Simulation summary

When Nb₄AlGeC₂ (112̄0) (space group P6̄m2, No. 187) (4.7 Å thick) is calculated with SevenNet-l3i5 (machine-learned potential), the surface energy is 2.24 J/m2.

We ran r²SCAN on the (11-20) surface of Cr2NbMoN4 (space group P3m1) (7.0 Å film) and found that its surface energy is 2.53 J/m2.

When α-Hf (0001) (12.5 Å thick) is calculated with LDA, the surface energy is 1.94 J/m2.

When Zr₅Ti₄Ir₄ (110) (space group I4/m, No. 87) (7.5 Å thick) is calculated with r²SCAN, the surface energy is 2.23 J/m2.

When Hf₂Mo₃Si₄ (010) (space group P2₁/c, No. 14) (10.0 Å thick) is calculated with GGA-PBEsol, the surface energy is 2.52 J/m2.

When the (010) surface of Eu2CN2Cl2 (space group C2/m) (10.3 Å film) is calculated with GGA-PBEsol, the surface energy is 0.47 J/m2.

When Cs₂AgFeCl₆ double perovskite (110) (10.7 Å thick) is calculated with r2SCAN+rVV10 (remark: not the ground state; doubtful: it includes the strain energy of another functional's geometry), the surface energy is 0.33 J/m2.

When Ba₂SrAu₆ (101̄0) (space group P6/mmm, No. 191) (14.3 Å thick) is calculated with WC (remark: doubtful: it includes the strain energy of another functional's geometry), the surface energy is 0.94 J/m2.

We ran HSE06 on In₂SnBr₂I₂ (001) (space group C2/m, No. 12) (15.0 Å thick) and found that its surface energy is 0.09 J/m2.

When HgZn₄S₂Te₃ (010) (space group Cm, No. 8) (8.3 Å thick) is calculated with Stillinger-Weber (force field), the surface energy is 0.73 J/m2.

When the (11-20) surface of Hf2ZrTiN4 (space group P3m1) (6.2 Å film) is calculated with r²SCAN, the surface energy is 2.53 J/m2.

We ran LDA on Cr₈N (100) (space group P4₂/mnm, No. 136) (8.2 Å thick) (remark: doubtful: it includes the strain energy of another functional's geometry) and found that its surface energy is 3.53 J/m2.

When the (10-10) surface of Y3MnAl3Ge2 (space group P-62m) (6.0 Å film) is calculated with HSE06 (remark: not the ground state; doubtful: it includes the strain energy of another functional's geometry), the surface energy is 1.28 J/m2.

We ran r2SCAN+rVV10 on Sr₂Ni₃ (101̄0) (space group P3̄m1, No. 164) (7.0 Å thick) and found that its surface energy is 1.24 J/m2.

We ran LDA on the (10-10) surface of CaMgPt2Al2 (space group P-3m1) (11.4 Å film) (remark: doubtful: it includes the strain energy of another functional's geometry) and found that its surface energy is 1.84 J/m2.

When LaIrIn₂ (001) (space group Cmcm, No. 63) (16.3 Å thick) is calculated with LDA (remark: doubtful: it includes the strain energy of another functional's geometry), the surface energy is 1.25 J/m2.

We ran PET-OMat-S (machine-learned potential) on the (100) surface of CsCuBr3 (space group I4/mmm) (11.0 Å film) and found that its surface energy is 0.07 J/m2.

When YRu₄P₂ (001) (space group P4₂/mnm, No. 136) (5.6 Å thick) is calculated with r²SCAN, the surface energy is 2.33 J/m2.

When Al₄PAsSb₂ (112̄0) (space group P3m1, No. 156) (8.3 Å thick) is calculated with r2SCAN+SOC (remark: doubtful: it includes the strain energy of another functional's geometry), the surface energy is 0.57 J/m2.

When Ru₃CuAl₂ (101̄0) (space group P3̄m1, No. 164) (10.9 Å thick) is calculated with BEEF-vdW (remark: doubtful: it includes the strain energy of another functional's geometry), the surface energy is 2.39 J/m2.

We ran r2SCAN+rVV10 on SrPS₄ (010) (space group P1̄, No. 2) (12.7 Å thick) and found that its surface energy is 0.29 J/m2.

When the (110) surface of Sc2TiAs3 (space group I4/mmm) (8.0 Å film) is calculated with r²SCAN, the surface energy is 0.66 J/m2.

We ran GAM on the (001) surface of Ba2Se3 (space group P-1) (6.5 Å film) and found that its surface energy is 0.27 J/m2.

We ran r²SCAN on CrTiHfN₃ (112̄0) (space group P3m1, No. 156) (9.2 Å thick) (remark: not the ground state; doubtful: it includes the strain energy of another functional's geometry) and found that its surface energy is 2.63 J/m2.

We ran WC on LaRh₂CoGa₄ (112̄0) (space group R3̄m, No. 166) (10.4 Å thick) (remark: doubtful: it includes the strain energy of another functional's geometry) and found that its surface energy is 1.54 J/m2.

When AgCu₂ (112̄0) (space group P3₁12, No. 151) (8.4 Å thick) is calculated with AM05 (remark: doubtful: it includes the strain energy of another functional's geometry), the surface energy is 1.71 J/m2.

We ran GGA-PBEsol on the (110) surface of RuB (space group I41md) (4.0 Å film) and found that its surface energy is 3.43 J/m2.

We ran N12-SX on the (001) surface of IrPTe (space group P21/c) (9.1 Å film) (remark: doubtful: it includes the strain energy of another functional's geometry) and found that its surface energy is 1.20 J/m2.

When the (100) surface of Hf5C4N (space group C2/m) (14.1 Å film) is calculated with HSE06 (remark: doubtful: it includes the strain energy of another functional's geometry), the surface energy is 4.39 J/m2.

When K₂PbSnAs₂ (112̄0) (space group P3m1, No. 156) (10.5 Å thick) is calculated with r²SCAN, the surface energy is 0.46 J/m2.

We ran r2SCAN+D3(BJ)-ATM on TiAu₂ (101) (space group I4/mmm, No. 139) (12.7 Å thick) and found that its surface energy is 2.16 J/m2.

When PtGeSb (010) (space group P2₁/c, No. 14) (12.9 Å thick) is calculated with r²SCAN, the surface energy is 1.12 J/m2.